When a Fe atom (in C4FeO4; bonded to 4 C, and to 3 Cu of the surface) of reacted Fe(CO)5 (split into C4FeO4 (on Cu) and CO (on Cu)) on bare Cu(111) slab (1.14 nm⁻² coverage) is calculated with r²SCAN ΔSCF on r²SCAN+rVV10 geometries (remark: not checked against measurements; other products may be lower; less sure for a transition metal in a compound), the core-level Fe 2p3/2 binding-energy shift (relative to Fe bonded to 5 C in gaseous Fe(CO)5, after adding the adsorbate-free surface's work function) is -3.40 eV, the initial-state part of the Fe 2p3/2 shift (relative to Fe bonded to 5 C in gaseous Fe(CO)5, after adding the adsorbate-free surface's work function) is -0.61 eV and the final-state (screening) part of the Fe 2p3/2 shift (relative to Fe bonded to 5 C in gaseous Fe(CO)5, after adding the adsorbate-free surface's work function) is -2.79 eV.